DFT results

Calculations on the reaction O-H* + Si2Cl6 → O-Si(SiCl3)Cl2* + HCl (first ligand exchange; SiCl3 = trichlorosilyl) on hydroxylated α-Al2O3(0001), with 15.3 bridging OH per nm² (1.37 nm² cell) with RPBE//r2SCAN+rVV10 (remark: r2SCAN+rVV10 missed its lab check on barriers) yield an ETS relative to separated reactants of 1.49 eV.